First-principles data

## tetragonal ordered Ta₀.₅Nb₀.₅Zn [P4/mmm]
r²SCAN results
λ at the reflectance dip: 550 nm
reflectance R(λ_dip): 46 %

## Mo5N6 [P63/mcm]
r²SCAN results
λ at the reflectance dip: 460 nm
reflectance R(λ_dip): 39 %